Calculated properties

## RbSrVS₄ [P2₁/m]
r²SCAN+rVV10 results
stiffness coefficient c44: 10.4 GPa
stiffness coefficient c55: 12.9 GPa
stiffness coefficient c66: 4.2 GPa
stiffness coefficient c15: -12.2 GPa
stiffness coefficient c25: -0.3 GPa
stiffness coefficient c35: 1.5 GPa

## Co₂Ti₃W(PO₄)₆ [R3]
r²SCAN+U results
stiffness coefficient c11: 229 GPa
stiffness coefficient c12: 115 GPa
stiffness coefficient c13: 94.9 GPa
stiffness coefficient c33: 173 GPa
stiffness coefficient c44: 54.6 GPa
stiffness coefficient c14: -5.3 GPa

## CaY₂VO₆ [P1]
r²SCAN+U results
stiffness coefficient c44: 65.2 GPa
stiffness coefficient c55: 62.9 GPa
stiffness coefficient c66: 67.0 GPa
stiffness coefficient c14: -0.9 GPa
stiffness coefficient c15: 11.8 GPa
stiffness coefficient c16: 3.4 GPa

## Cs₂PbO₂ [P1̄]
r²SCAN+rVV10 results
stiffness coefficient c44: 8.2 GPa
stiffness coefficient c55: 10.7 GPa
stiffness coefficient c66: 10.1 GPa
stiffness coefficient c14: 0.4 GPa
stiffness coefficient c15: 2.0 GPa
stiffness coefficient c16: 1.3 GPa